When CaNi7Ge12O32 [#8] is calculated with r2SCAN+U, the formation energy per atom is -1.75 eV/atom.
We ran r2SCAN on Rb6Si2O7 [#14] and found that its formation energy per atom is -2.32 eV/atom.
We ran r2SCAN on cubic antiperovskite Sr3AsN and found that its formation energy per atom is -1.07 eV/atom.
When Ba3Co10O17 [R-3m] is calculated with r2SCAN+rVV10, the formation energy per atom is -1.71 eV/atom.
When VRh [#65] is calculated with r2SCAN, the formation energy per atom is -0.44 eV/atom.
We ran r2SCAN on Ca24Ru5ReO36 [#147] and found that its formation energy per atom is -2.70 eV/atom.
When ScNbNi2Sn2 [#160] is calculated with r2SCAN+rVV10, the formation energy per atom is -0.59 eV/atom.
When NeEr9Ni18Al27 [#191] (spin-restricted) is calculated with r2SCAN, the formation energy per atom is -0.64 eV/atom.
We ran HSE06+D3 on AgHg2AlSe4 [#121] and found that its formation energy per atom is -0.49 eV/atom.
We ran r2SCAN+rVV10 on Sc3ZrO [#221] (spin-restricted) and found that its formation energy per atom is -1.18 eV/atom.
When BaPdGe2 [Cmcm] is calculated with r2SCAN+rVV10, the formation energy per atom is -0.67 eV/atom.
We ran r2SCAN+rVV10 on zinc-blende MgSe [F-43m] and found that its formation energy per atom is -1.45 eV/atom. When MgSe (NaCl type (B1), Fm-3m) is measured, the formation enthalpy is -272 kJ/mol (298 K).
When Ti4AgZn [#123] is calculated with r2SCAN, the formation energy per atom is -0.11 eV/atom.
We ran r2SCAN+rVV10 on Cs2Au2SnS4 [#70] and found that its formation energy per atom is -0.84 eV/atom.
We ran r2SCANh on ordered Ga0.125Al1.875CS [#5] and found that its formation energy per atom is -0.71 eV/atom.
When La2OBr2 [#164] is calculated with r2SCAN+rVV10, the formation energy per atom is -2.47 eV/atom.